Calculated properties

At the r2SCAN-L level, Pd at the Ir position in hexagonal La2IrGe3 [No. 191] (1/4 substitution) (remark: doubtful: it includes the strain energy of another functional's geometry) shows a substitution energy E_sub of -0.22 eV.
At the DFT (LDA) level, a neutral missing Al atom (site 2 of 8) in monoclinic Al8N7P [No. 8] (supercell size: 32 atoms) (remark: doubtful) shows a net spin magnetization integrated over the cell of 0.055 μB and a largest local spin magnetic moment μ_spin of 0.004 μB.
At the DFT-PBEsol level, orthorhombic TiCoCu2 [No. 69] shows a Debye temperature from elastic constants of 434.8 K.
According to vdW-DF, trigonal Ba2MgSn6 [No. 164] (remark: doubtful) has a D(E) averaged from about 0.2 eV below to about 0.2 eV above EF of 0.448 states/eV per atom.
At the r2SCAN+D3(BJ)-ATM level, Bi at the Ge position (site 2 of 2) in orthorhombic La5Ge2Te [No. 69] (1/8 substitution) (remark: doubtful: it includes the strain energy of another functional's geometry) shows a substitution energy E_sub of 0.09 eV.
At the r2SCAN+rVV10 level, C substituting for P in ZrP2S6 [P42/m] (1 in 8) shows a calculated largest eigenvalue gap in the neighborhood of the Fermi level of 1.755 eV and a calculated energy gap between occupied and unoccupied states of 0.000 eV.
At the hybrid DFT (HSE06) level, Au at the Si position in tetragonal Ba3SiO5 (tribarium silicate) [No. 140] (1/4 substitution) (remark: doubtful) shows a calculated largest eigenvalue gap in the neighborhood of the Fermi level of 2.070 eV.
According to HISS, a sheet of Hf2PtSe4Te2 [Cm] (1 layer) has a calculated Eg^dir of 1.097 eV.
At the vdW-DF3-opt1 level, Cd at the Zr position (6-fold site) in Zr3AlC2 MAX phase [No. 194] (1/18 substitution) shows a D(E) averaged from about 0.4 eV below to about 0.4 eV above EF of 0.347 states/eV per atom.
According to hybrid DFT (HSE06), the (0 0 1) facet of triclinic AuSbS2 [No. 2] (d_slab = 11.9 Å) has an ionization potential (IP) of 6.14 eV.
According to hybrid DFT (HSE06), a neutral missing O atom (site 1 of 3) in orthorhombic Li2FeAlO4 [No. 31] (supercell size: 32 atoms) (remark: doubtful) has a calculated largest eigenvalue gap in the neighborhood of the Fermi level of 1.262 eV.
According to hybrid DFT (HSE06), the (0001) facet of hexagonal Li3As (lithium arsenide) [No. 194] (d_slab = 11.7 Å) has a CBM depth below vacuum of 1.65 eV.
According to DFT (r2SCAN), B at the C position in monoclinic HfNb3CN2 [No. 5] (1/5 substitution) has a D(E) averaged from about 0.4 eV below to about 0.4 eV above EF of 0.375 states/eV per atom.
At the HSE12s level, monoclinic Hf2Sn2S5Te3 [No. 8] shows a D(E) averaged from about 0.4 eV below to about 0.4 eV above EF of 0.139 states/eV per atom.
At the DSH level, a neutral missing O atom (site 3 of 3) in monoclinic Gd2Ge2O7 (gadolinium pyrogermanate) [No. 12] (supercell size: 33 atoms) shows a calculated largest eigenvalue gap in the neighborhood of the Fermi level of 5.512 eV, a calculated energy gap between occupied and unoccupied states of 5.512 eV, a net spin magnetization integrated over the cell of 42 μB and a largest local spin magnetic moment μ_spin of 6.979 μB.
At the DFT (r2SCAN) level, orthorhombic In2Al2PSbAs2 [No. 35] shows an effective mass of electrons of 0.11 m₀.
According to MACE-MPA-0 (machine-learned potential), Ga2AlB2As5 [Cm] has an average volume per atom of 19.4 Å^3/atom.
At the WC level, rhombohedral Ba2PtPdGa6 [No. 166] shows a calculated Eg of 0.00 eV.
According to PET-OMat-S (machine-learned potential), the (11-20) facet of trigonal MoCrC [No. 156] (d_slab = 4.4 Å) has a surface formation energy of 3.11 J/m^2.
At the hybrid DFT (HSE06) level, a neutral missing Sn atom (site 2 of 2) in triclinic SnSi3 [No. 1] (supercell size: 32 atoms) shows a calculated energy gap between occupied and unoccupied states of 0.000 eV.
According to DFT (r2SCAN), the (10-10) facet of hexagonal ZrRuAl [No. 189] (d_slab = 14.7 Å) has a D(E) averaged from about 0.2 eV below to about 0.2 eV above EF of 0.624 states/eV per atom.
At the r2SCAN+D3(BJ) level, a neutral Zr-on-Hf antisite defect (site 4 of 4) in trigonal Hf4ZrS8Te2 [No. 156] (supercell size: 45 atoms) (remark: doubtful) shows a D(E) averaged from about 0.4 eV below to about 0.4 eV above EF of 0.214 states/eV per atom.
At the TM level, Hg at the In position in monoclinic Sc2InN3 [No. 10] (1/4 substitution) shows a net spin magnetization integrated over the cell of 0.998 μB and a largest local spin magnetic moment μ_spin of 0.140 μB.
At the DFT (r2SCAN) level, a neutral missing In atom (next to 2 N) in tetragonal In3NSb2 [No. 119] (supercell size: 30 atoms) shows a D(E) averaged from about 0.4 eV below to about 0.4 eV above EF of 0.263 states/eV per atom.
According to HSEsol, the (0 0 1) facet of tetragonal BeTl2GeTe4 [No. 121] (d_slab = 13.1 Å) has a calculated Eg^dir of 0.799 eV.
At the vdW-DF2 level, the (11-20) facet of trigonal CoPt2Ni2Si4 [No. 156] (d_slab = 7.8 Å) shows a workfunction of 4.97 eV.
According to DFT (LDA), tetragonal Y2FeAl5Ga [No. 107] (remark: doubtful: it includes the strain energy of another functional's geometry) has an energy of mixing ΔE_mix (reference states: Y2FeGa6 and Y2FeAl6, both in space group Fm-3m) of 2.536 meV atom⁻¹.
At the PET-OMat-S+D3(BJ) (machine-learned potential) level, tetragonal MgHfNi2Bi2 [No. 122] shows a K0 of 97 GPa.
At the DFT-PBEsol level, a (100)-cut slab of Mo2CoB2 (thickness: approx. 11 Å) shows a unit-cell parameter a of 4.519 Å, a unit cell dimension b of 7.048 Å, a mean nearest-neighbour (NN) spacing of 2.052 Å and a vertical height h between the lowest and highest atoms of 9.329 Å.
At the DD-r2SCANH level, Pd at the Al position in zinc aluminate spinel (1/8 substitution) shows a calculated largest eigenvalue gap in the neighborhood of the Fermi level of 3.410 eV, a calculated energy gap between occupied and unoccupied states of 3.410 eV, a net spin magnetization integrated over the cell of 1 μB and a largest local spin magnetic moment μ_spin of 0.636 μB.
At the hybrid DFT (HSE06) level, the (11-20) facet of trigonal BaGeOsO6 [No. 149] (d_slab = 7.7 Å) shows a CBM depth below vacuum of 4.52 eV.
At the HISS level, Se substituting for O in rutile TiO2 [P42/mnm] (1 in 32) shows a calculated largest eigenvalue gap in the neighborhood of the Fermi level of 3.015 eV and a calculated energy gap between occupied and unoccupied states of 3.015 eV. In the lab, undoped TiO2 (rutile, P42/mnm) shows a band gap of 3.0 eV.